According to r2SCAN+rVV10, the reaction Al(NH2)3* → Al vacancy + Al(NH2)3(g) at a top Al atom (originally bonded to 5 F) on alpha-AlF<sub>3</sub> (01-12), 5-fold coordinated site (A = 1.92 nm² per surface cell) (remark: not checked against measurements; a state may be metastable) has a desorption energy of the etch product of 5.81 eV.
According to ωB97M-V/C-PCM//B3LYP-D4, the aqueous cleavage of the Si-Si bond of Si(SiH3)2(OH)-SiH3 (a cluster model of silicon) by F⁻ (6 further explicit waters, etchant at 1 mol/L, an alternative to the lowest path found, associative path) (remark: this method missed its lab check) has a Gibbs energy barrier at 25 °C (largest rise from the reactants or any minimum reached first) of 63.2 kJ/mol.
According to PBEsol (partly with r2SCAN force constants) + T-matrix and Boltzmann transport, the point defect Ni<sub>Ga</sub> in GaAs (charge state -1, 2 unpaired electrons, free-carrier scattering neglected, defect concentration 1 × 10²⁰ cm⁻³) (remark: the same calculation in r2SCAN missed its lab check on dopants that give free carriers; the defect's scattering is probably a little low; leaves out scattering by the defect's spin or reorientation; from a small supercell, whose images affect the defect strongly; sensitive to a small gap between the defect's levels) has a reduction of the lattice thermal conductivity at 300 K of 51 % and an added thermal resistivity at 300 K of 29 m K/kW.
According to a collision-limit estimate on r2SCAN-D4//PBE0-D3(BJ), the gas-phase reaction [Zn(OtBu)2]2 → 2 Zn(OtBu)2 (remark: not checked against measurements) has a log10 of an upper bound on the high-pressure rate constant in s⁻¹ (200 °C) of 2.0, a log10 of an upper bound on the high-pressure rate constant in s⁻¹ (300 °C) of 5.3 and a log10 of an upper bound on the high-pressure rate constant in s⁻¹ (400 °C) of 7.6.